DFT results

Calculations on Ti substituting for Al at the Σ5 (310)[001] symmetric tilt grain boundary in L12 Al3Sc (0.95 solute atoms per nm²) with DFT (LDA) (remark: the functionals differ on the solute's moment) yield a m_Ti, magnetic moment of the Ti solute of 0.00 Bohr magnetons.